DFT results

- SiO$_2$(amorphous)/HfO$_2$(largely crystalline) with a layer of 75% Y–25% Sr mixed oxide: DFT-r2SCAN (remark: a learned potential made the glass) ΔV$_{th}$ -0.587 V, thickness gain 2.568 Å, energy per cation with respect to the bulk crystalline oxide -0.387 eV
- tetragonal niobium arsenide (001)/cubic gallium nitride (110) interface: r2SCAN+rVV10 with HSE06 band edges (remark: this method failed a lab check: a barrier's change between two metals on one substrate) electron injection barrier 0.93 eV, hole injection barrier 2.07 eV
- tetragonal CoPt(100)/hexagonal boron nitride (0001) interface: r2SCAN+rVV10 with HSE06 band edges (remark: this method failed a lab check: a barrier's change between two metals on one substrate) electron injection barrier 2.29 eV, hole injection barrier 3.23 eV
- orthorhombic LaRh(010) on top of cubic ScPt$_3$(100): r2SCAN+rVV10 work per unit area to separate the interface into two free surfaces 3.39 J/m^2, shortest nearest-neighbor distance across the interface 2.98 Å, ΔΦ (LaRh relative to ScPt$_3$) -2.42 eV
- HfMo$_2$/aluminum nitride (0001) interface: DFT-r2SCAN interfacial energy γ 1.73 J/m^2
- alumina with a largely disordered Ni$_3$Zr metal gate: r2SCAN with HSE06 band edges (remark: a learned potential made the glass; doubtful) hole injection barrier 4.72 eV
- Pt3Sn(111) on Li2CO3(001) (zabuyelite structure): r2SCAN+rVV10 interfacial spacing d 2.59 Å
- cubic cadmium sulfide (110) on top of tetragonal InGaAs$_2$(100) [zincblende (110)]: r2SCAN+rVV10 reversible work per unit area to separate the interface into two free surfaces 1.30 J/m^2, distance between the closest film and substrate atoms 2.54 Å, dipole at the interface 0.31 eV
- trigonal germanium dioxide (10$\bar{1}$1) covered by orthorhombic Si$_2$CN$_4$(100): r2SCAN+rVV10 with HSE06 band edges valence-band edge of Si$_2$CN$_4$ above that of GeO$_2$ 2.03 eV, conduction-band edge of Si$_2$CN$_4$ above that of GeO$_2$ 2.36 eV
- hafnium silicate with a crystalline yttrium metal gate, with 4.5 O/nm² at the interface: DFT-r2SCAN (remark: a learned potential made the glass; this method failed its lab check) effective gate work function φ$_m$,eff 3.489 eV
- titanium(0001)/lanthanum oxychloride (001) interface: r2SCAN+rVV10 (remark: this method failed a lab check: a work of adhesion's change between two substrates) reversible work per unit area to separate the interface into two free surfaces 1.03 J/m^2, interfacial work of adhesion (bounded above by 2γ of the metal) 1.03 J/m^2, contact angle θ 125 °
- bilayer LiPH2O2: r2SCAN+rVV10 energy per unit area required to separate the layers 0.158 J/m^2, k$_s$ 25.9 GPa/nm, van der Waals gap (nucleus to nucleus) 0.871 Å
- orthorhombic copper monotelluride (001) on top of cubic LaMg$_2$(111): r2SCAN+rVV10 work per unit area to separate the interface into two free surfaces 1.66 J/m^2, shortest nearest-neighbor distance across the interface 2.71 Å, ΔΦ (CuTe relative to LaMg$_2$) 1.45 eV
- cubic aluminum phosphide (110) on top of columbite-type calcium metaniobate (010): r2SCAN+rVV10 work per unit area to separate the interface into two free surfaces 1.29 J/m^2, shortest nearest-neighbor distance across the interface 1.81 Å, interfacial dipole energy 1.12 eV
- beryllium/Ga$_2$AsP(110) interface: DFT-r2SCAN interfacial energy γ 1.72 J/m^2
- Cr$_3$Ge/AlGaSb$_2$(110) interface: r2SCAN with HSE06 band edges (remark: this method failed its lab check) electron injection barrier 0.43 eV, hole injection barrier 0.42 eV